First-principles data

* Al(iPr-amd)Cl2* on the mixed Al/Ni termination of NiAl(110), iPr-amd: N,N'-diisopropylacetamidinate: r2SCAN+rVV10//rev-vdW-DF2 (remark: the same calculation in rev-vdW-DF2 missed its lab check on binding energies) harmonic-oscillator adsorption free energy at 10 Pa, 200 °C 0.37 eV, harmonic-oscillator adsorption free energy at 10 Pa, 300 °C 0.70 eV, harmonic-oscillator adsorption free energy at 10 Pa, 400 °C 1.02 eV
* H2O adsorbed at the (011) face of IrSi with Si termination (axis convention b < a < c): optB88-vdW//rev-vdW-DF2 (remark: the same calculation in rev-vdW-DF2 missed its lab check on binding energies) harmonic-oscillator adsorption free energy at 10 Pa, 200 °C 0.44 eV, harmonic-oscillator adsorption free energy at 10 Pa, 300 °C 0.66 eV, harmonic-oscillator adsorption free energy at 10 Pa, 400 °C 0.88 eV
* Al(CH3)2Br adsorbate on Mo(111): RPBE//rev-vdW-DF2 (remark: the same calculation in rev-vdW-DF2 missed its lab check on binding energies) harmonic-oscillator adsorption free energy at 10 Pa, 200 °C -0.74 eV, harmonic-oscillator adsorption free energy at 10 Pa, 300 °C -0.45 eV, harmonic-oscillator adsorption free energy at 10 Pa, 400 °C -0.16 eV
* CH2NH* on NiSi(010) (Ni/Si termination, cell with b < a < c): rev-vdW-DF2 (remark: this method missed its lab check on binding energies) harmonic-oscillator adsorption free energy at 10 Pa, 200 °C -1.10 eV, harmonic-oscillator adsorption free energy at 10 Pa, 300 °C -0.82 eV, harmonic-oscillator adsorption free energy at 10 Pa, 400 °C -0.55 eV
* cyclo[CH2CH2CH2CHCH] adsorbed on Ru(10-11): RPBE//rev-vdW-DF2 (remark: the same calculation in rev-vdW-DF2 missed its lab check on binding energies) harmonic-oscillator adsorption free energy at 10 Pa, 200 °C 0.78 eV, harmonic-oscillator adsorption free energy at 10 Pa, 300 °C 1.06 eV, harmonic-oscillator adsorption free energy at 10 Pa, 400 °C 1.33 eV
* SiH4(ads) on Si-terminated MoSi2(112), tetragonal phase: r2SCAN+rVV10//rev-vdW-DF2 (remark: the same calculation in rev-vdW-DF2 missed its lab check on binding energies) harmonic-oscillator adsorption free energy at 10 Pa, 200 °C 0.69 eV, harmonic-oscillator adsorption free energy at 10 Pa, 300 °C 0.87 eV, harmonic-oscillator adsorption free energy at 10 Pa, 400 °C 1.04 eV
* c-[CH2CH2CH2CH2CHCH] adsorbed on Al3Ti(110) with Al termination: rev-vdW-DF2 (remark: this method missed its lab check on binding energies) harmonic-oscillator adsorption free energy at 10 Pa, 200 °C 0.61 eV, harmonic-oscillator adsorption free energy at 10 Pa, 300 °C 0.85 eV, harmonic-oscillator adsorption free energy at 10 Pa, 400 °C 1.08 eV
* HN(CH3)2 adsorbed on Si/Ti-terminated C54-TiSi2(131) (axes a < b < c): rev-vdW-DF2 (remark: this method missed its lab check on binding energies) harmonic-oscillator adsorption free energy at 10 Pa, 200 °C -0.42 eV, harmonic-oscillator adsorption free energy at 10 Pa, 300 °C -0.18 eV, harmonic-oscillator adsorption free energy at 10 Pa, 400 °C 0.07 eV
* AlF adsorbate on W(110): rev-vdW-DF2 (remark: this method missed its lab check on binding energies) harmonic-oscillator adsorption free energy at 10 Pa, 200 °C -1.49 eV, harmonic-oscillator adsorption free energy at 10 Pa, 300 °C -1.27 eV, harmonic-oscillator adsorption free energy at 10 Pa, 400 °C -1.04 eV
* SiBrCl3 adsorbed on Si-terminated ZrSi2(021) (axes c < a < b): r2SCAN+rVV10//rev-vdW-DF2 (remark: the same calculation in rev-vdW-DF2 missed its lab check on binding energies) harmonic-oscillator adsorption free energy at 10 Pa, 200 °C 0.84 eV, harmonic-oscillator adsorption free energy at 10 Pa, 300 °C 1.09 eV, harmonic-oscillator adsorption free energy at 10 Pa, 400 °C 1.33 eV
* adsorbed CH3CHCHC(CH3)O on Al/Rh-terminated RhAl(110): optB88-vdW//rev-vdW-DF2 (remark: the same calculation in rev-vdW-DF2 missed its lab check on binding energies) harmonic-oscillator adsorption free energy at 10 Pa, 200 °C -0.24 eV, harmonic-oscillator adsorption free energy at 10 Pa, 300 °C 0.07 eV, harmonic-oscillator adsorption free energy at 10 Pa, 400 °C 0.37 eV
* atomic bromine adsorbed on Si-terminated TaSi2(10-12): rev-vdW-DF2 (remark: this method missed its lab check on binding energies) harmonic-oscillator adsorption free energy at 10 Pa, 200 °C -2.16 eV, harmonic-oscillator adsorption free energy at 10 Pa, 300 °C -1.95 eV, harmonic-oscillator adsorption free energy at 10 Pa, 400 °C -1.74 eV